According to r2SCAN ΔSCF, a Zn atom (neighbours O at 1.93, 1.94, 1.94 and 2.05 Å; nearest metal Zn at 3.06 Å) in reduced-density amorphous InGaZnO<sub>4</sub> (ρ = 5.53 g cm⁻³) (defect-free, quenched sample 5) (remark: not checked against measurements; a learned potential made the glass) has a ΔBE(Zn 2p) relative to the Zn mean in the defect-free film of -0.25 eV.